Cu2ZnSiSe3S [No. 8] was studied in HSE06, where its theoretical Eg (direct) equals 1.78 eV.